DFT results

compound; space group; system; theory; result
CuMgCoO3; P21/m; -; r2SCAN+U; atomic volume 9.9 Å³/atom
WInO3; P2_1/c; -; r²SCAN; atomic volume 15.3 Å³/atom
Hf2NbFe; P-3m1; no spin; r²SCAN; theoretical energy band gap 0.00 eV
RuGa2O5; P2/m; -; r²SCAN; theoretical energy band gap 0.16 eV
CoCuCaF7; Imma; -; r2SCAN+U; "density 3.79 g/cc; decomposition energy (negative if stable) 57 meV atom⁻¹"
CoPd2Ge; I4/mmm; -; r²SCAN; "largest site-resolved magnetic moment 2.04 μ_B; volume magnetization μ0M 0.00 T; absolute DOS spin polarization at EF 0.00 %; min(E_non-FM) − EFM -11 meV per magnetic atom"
Pt2CoMo; C2/m; -; r²SCAN; "density 16.06 g/cc; decomposition energy (negative if stable) 11 meV atom⁻¹; cohesive energy Ec 5.71 eV atom⁻¹; density of states at the Fermi energy 0.68 per eV per atom"
InCuO; P3; -; r²SCAN; theoretical energy band gap 0.00 eV